Calculated properties

HfSSe (space group P3m1, No. 156) was studied in r²SCAN+D3(BJ), where its volume equals 23.7 Å³/atom.
Within HISS, Hf₆Al₃C₂N (space group C2/m, No. 12) is found to have a volume of 16.2 Å³/atom.
tin silicide (SnSi₅) (space group I-4m2, No. 119) (P = 4.5 GPa) was studied in GGA-PBEsol, where its volume equals 21.1 Å³/atom.
In₂BP₃ (space group Imm2, No. 44) was studied in rMS-RPBEl, where its volume equals 20.5 Å³/atom.
Within r²SCAN, TaTiSi2 (space group Amm2) is found to have a volume of 14.9 Å³/atom.
yttrium thallium selenide (YTlSe₂) (space group P6₃/mmc, No. 194) (+2% (0001) biaxial strain) was studied in GGA-PBEsol, where its volume equals 28.4 Å³/atom.
Within r²SCAN, Ba₄Tl₃InBi₂As₂ (space group Cm, No. 8) is found to have a volume of 37.3 Å³/atom.
Within HSE, Na₃TeO₄Cl (space group P-43m, No. 215) is found to have a volume of 18.1 Å³/atom.
Co₂Al₃ intermetallic (space group I4/mmm, No. 139) was studied in r²SCAN, where its volume equals 12.2 Å³/atom.
Al₃Ga₂N₄P (space group Imm2, No. 44) was studied in r²SCAN, where its volume equals 12.3 Å³/atom.
Pb2Hg4STe5 (space group P3m1) was studied in PET-OMAD-S (machine-learned potential), where its volume equals 36.0 Å³/atom.
Within SG4, beryllium zinc telluride (BeZn₃Te₄) (space group I-42m, No. 121) is found to have a volume of 26.2 Å³/atom.